monoclinic Ba$_3$Mn$_2$TaO$_9$ in C2/m, no. 12; r2SCAN+U; C$_{11}$ 266 GPa; C$_{12}$ 92.0 GPa; C$_{13}$ 73.1 GPa; C$_{22}$ 337 GPa; C$_{23}$ 86.5 GPa; C$_{33}$ 319 GPa
Hf3Ni20B6 in Fm-3m; DFT-r2SCAN; DOS at the Fermi level 0.65 per eV per atom
tetragonal TiW$_2$B$_2$ in P4/mbm, no. 127; DFT-r2SCAN; electric field gradient V$_{zz}$ at B 0.19 ×10²¹ V/m²; EFG asymmetry parameter η at the B site 0.74; modulus of the boron nuclear quadrupole coupling e²Qq/h 0.185 MHz; highest ν$_{NQR}$(B) 0.101 MHz
monoclinic dibarium ferrite in C2/c, no. 15; r2SCAN+U; formation enthalpy -2.3 eV per atom
orthorhombic Hg$_2$Co$_2$O$_2$(SO$_4$)$_2$·H$_2$O in Pbcm, no. 57; r2SCAN+U; electric field gradient V$_{zz}$ at Co 9.65 ×10²¹ V/m²; EFG asymmetry parameter η at the Co site 0.55; modulus of the cobalt nuclear quadrupole coupling e²Qq/h 98.0 MHz; highest ν$_{NQR}$(Co) 20.3 MHz; electric field gradient V$_{zz}$ at H 2.90 ×10²¹ V/m²; EFG asymmetry parameter η at the H site 0.10
tetragonal CaCu$_2$SiSe$_4$ in I-42m, no. 121; DFT-r2SCAN; modulus of the copper nuclear quadrupole coupling e²Qq/h 11.8 MHz; highest ν$_{NQR}$(Cu) 5.90 MHz; electric field gradient V$_{zz}$ at Si 0.144 ×10²¹ V/m²; EFG asymmetry parameter η at the Si site 0.00; electric field gradient V$_{zz}$ at Se 23.7 ×10²¹ V/m²; EFG asymmetry parameter η at the Se site 0.63
monoclinic NiCl$_2$·4H$_2$O in P2$_1$/c, no. 14; r2SCAN+U+rVV10; average volume of nickel atoms by Bader partitioning 9.3 Å3; average volume of oxygen atoms by Bader partitioning 15.4 Å3; average volume of hydrogen atoms by Bader partitioning 1.9 Å3; average volume of chlorine atoms by Bader partitioning 28.5 Å3
cubic Nb$_6$FeSn in Pm-3, no. 200; DFT-r2SCAN; electric field gradient V$_{zz}$ at Nb 11.9 ×10²¹ V/m²; EFG asymmetry parameter η at the Nb site 0.64; modulus of the niobium nuclear quadrupole coupling e²Qq/h 92.5 MHz; highest ν$_{NQR}$(Nb) 14.9 MHz; electric field gradient V$_{zz}$ at Fe 0.45 ×10²¹ V/m²; EFG asymmetry parameter η at the Fe site 0.90